DFT results

Compound; Symmetry; Functional; Cell parameter a [angstrom]; Lattice constant c [angstrom]; Crystallographic density Dx [g/cc]; Average nearest-neighbor distance [angstrom]
BiVS2Se2; P3m1; PBE+D3(BJ); 3.427; 12.70; 6.197; 2.615